First-principles data

Formula & Symmetry & Case & Method & Remark & Defect formation energy [eV] \\
\hline
Ba2ZnAl7 & P-4m2 & neutral Al interstitial, 40-atom cell, from the pure elements & optPBE-vdW & doubtful: it includes the strain energy of another functional's geometry & 1.51 \\
GaIn5N4As2 & Cm, no. 8 & V_In^{0} (site 2 of 5), 24-atom supercell, elemental reference states & PBEsol & doubtful: it relaxed to a cell whose proportions differ from the given one's by over 8% & 3.63 \\
H2Cd2O3 & - & V_H^{0} in a sheet, 28-atom supercell, elemental reference states & MACE-MPA-0 (machine-learned potential) & - & 2.60 \\
Sn3CuAg11Sb & Pmm2, no. 25 & Sb_Ag^{0} (site 5 of 6), 32-atom supercell, elemental reference states & SevenNet-l3i5 (machine-learned potential) & - & 0.66 \\
Ta4Pt & I4/m & neutral Ta-on-Pt antisite, 25-atom cell, Ta-rich & BEEF-vdW & doubtful: it includes the strain energy of another functional's geometry & -0.06 \\
SnPt4La2Si3 & P-4m2, no. 115 & La_Pt^{0} (site 1 of 3), 30-atom supercell, elemental reference states & r2SCAN & doubtful: it includes the strain energy of another functional's geometry & 2.95 \\
In3Zr & I4/mmm, no. 139 & H_i^{0}, 36-atom supercell, In-rich conditions & SevenNet-l3i5 (machine-learned potential) & - & 0.59 \\
TiAlN & I-4m2 & neutral Ti vacancy, 30-atom cell, from the pure elements & MS0 & doubtful: it includes the strain energy of another functional's geometry & 1.73 \\